DFT results

At the diffusion Monte Carlo on cohesion (with LDA's fixed nodes) level, cubic aluminium nitride (space group Fm-3m) shows a DMC atomization energy per atom of 5.62 eV per atom. Measurements on AlN (wurtzite, P63mc) find a cohesive energy of 5.835 eV per atom.

At the diffusion Monte Carlo on cohesion (with LDA's fixed nodes) level, rhombohedral yttrium orthoscandate (space group R3c) shows a DMC atomization energy per atom of 7.11 eV per atom.

At the diffusion Monte Carlo on cohesion (with LDA's fixed nodes) level, tetragonal barium acetylide shows a DMC atomization energy per atom of 5.83 eV per atom.

According to diffusion Monte Carlo on cohesion (with LDA's fixed nodes), hexagonal Cs9MgI11 (space group P6_3) has a DMC atomization energy per atom of 2.80 eV per atom.

According to diffusion Monte Carlo on cohesion (with LDA's fixed nodes), cristobalite-type boron arsenate has a DMC atomization energy per atom of 5.29 eV per atom.

According to diffusion Monte Carlo on cohesion (with LDA's fixed nodes), AlSi4C4N (space group P3m1) has a DMC atomization energy per atom of 6.34 eV per atom.

According to diffusion Monte Carlo on cohesion (with LDA's fixed nodes), orthorhombic scandium sesquisulfide (space group Fddd) has a DMC atomization energy per atom of 5.38 eV per atom. When it is measured, the cohesive energy is 5.71 eV per atom (heats of formation).

At the diffusion Monte Carlo on cohesion (with LDA's fixed nodes) level, orthorhombic Na2BaBeI6 (space group Cmc2_1) shows a DMC atomization energy per atom of 2.98 eV per atom.

At the diffusion Monte Carlo on cohesion (with LDA's fixed nodes) level, cubic Cs4SiTe4 (space group P-43n) shows a DMC atomization energy per atom of 3.00 eV per atom.

According to diffusion Monte Carlo on cohesion (with LDA's fixed nodes), trigonal AlSiCN (space group P3m1) has a DMC atomization energy per atom of 6.10 eV per atom.

According to diffusion Monte Carlo on cohesion (with LDA's fixed nodes), Y2Zr2O7 (space group P1) has a DMC atomization energy per atom of 7.47 eV per atom.

According to diffusion Monte Carlo on cohesion (with LDA's fixed nodes), orthorhombic boron diselenide (space group Pnma) has a DMC atomization energy per atom of 3.91 eV per atom.

At the diffusion Monte Carlo on cohesion (with LDA's fixed nodes) level, tetragonal CsScO2 (space group I-42d) shows a DMC atomization energy per atom of 5.43 eV per atom.

At the diffusion Monte Carlo on cohesion (with LDA's fixed nodes) level, rhombohedral Cs2BaI4 (space group R-3) shows a DMC atomization energy per atom of 3.21 eV per atom.

At the diffusion Monte Carlo on cohesion (with LDA's fixed nodes) level, monoclinic Mg3ZrB6O14 (space group Cm) shows a DMC atomization energy per atom of 6.48 eV per atom.

According to diffusion Monte Carlo on cohesion (with LDA's fixed nodes), rhombohedral Sb2TeSe2 (space group R3m) has a DMC atomization energy per atom of 2.81 eV per atom.

At the diffusion Monte Carlo on cohesion (with LDA's fixed nodes) level, tetragonal Cu2CdSiS4 (space group I-42m) shows a DMC atomization energy per atom of 3.46 eV per atom.

At the diffusion Monte Carlo on cohesion (with LDA's fixed nodes) level, quartz-type aluminium arsenate shows a DMC atomization energy per atom of 5.21 eV per atom.

According to diffusion Monte Carlo on cohesion (with LDA's fixed nodes), monoclinic KP3I4 (space group P2_1/c) has a DMC atomization energy per atom of 2.45 eV per atom.

At the diffusion Monte Carlo on cohesion (with LDA's fixed nodes) level, rhombohedral TeSeO6 (space group R-3) shows a DMC atomization energy per atom of 3.05 eV per atom.

According to diffusion Monte Carlo on cohesion (with LDA's fixed nodes), sellaite (magnesium difluoride) has a DMC atomization energy per atom of 4.97 eV per atom. In the lab, it shows a cohesive energy of 352 kcal/mol.

According to diffusion Monte Carlo on cohesion (with LDA's fixed nodes), monoclinic zirconium triselenide (space group P2_1/m) has a DMC atomization energy per atom of 4.63 eV per atom.

At the diffusion Monte Carlo on cohesion (with LDA's fixed nodes) level, tetragonal MgBeSe2 (space group I-42d) shows a DMC atomization energy per atom of 3.72 eV per atom.

At the diffusion Monte Carlo on cohesion (with LDA's fixed nodes) level, orthorhombic aluminium oxide (space group Pbcn) shows a DMC atomization energy per atom of 6.35 eV per atom. As measured, Al2O3 (phase not stated) has a cohesive energy of 3076 kJ/mol (298 K, standard enthalpy of atomisation).

According to diffusion Monte Carlo on cohesion (with LDA's fixed nodes), rhombohedral Ba2AsI (space group R-3m) has a DMC atomization energy per atom of 3.81 eV per atom.

According to diffusion Monte Carlo on cohesion (with LDA's fixed nodes), rhombohedral KScTe2 (space group R-3m) has a DMC atomization energy per atom of 4.01 eV per atom.

At the diffusion Monte Carlo on cohesion (with LDA's fixed nodes) level, trigonal MgBe8C3N2 (space group P-3m1) shows a DMC atomization energy per atom of 4.96 eV per atom.

According to diffusion Monte Carlo on cohesion (with LDA's fixed nodes), tetragonal MgSc4ON4 (space group I4/m) has a DMC atomization energy per atom of 6.16 eV per atom.

At the diffusion Monte Carlo on cohesion (with LDA's fixed nodes) level, hexagonal Be19N12S (space group P6_3/mmc) shows a DMC atomization energy per atom of 4.92 eV per atom.

According to diffusion Monte Carlo on cohesion (with LDA's fixed nodes), trigonal Cs26B2P6Te7 (space group P-3) has a DMC atomization energy per atom of 2.40 eV per atom.

At the diffusion Monte Carlo on cohesion (with LDA's fixed nodes) level, rhombohedral Mg3Be4P4S (space group R-3m) shows a DMC atomization energy per atom of 3.64 eV per atom.

According to diffusion Monte Carlo on cohesion (with LDA's fixed nodes), ScSiTe3 (space group R-3) has a DMC atomization energy per atom of 3.96 eV per atom.